Computed values

When a neutral Ta vacancy in TaSSe in P63mc (24-atom cell) is calculated with LDA, the density of electronic states g(E) within roughly 0.4 eV on either side of the Fermi level is 0.558 states/eV per atom.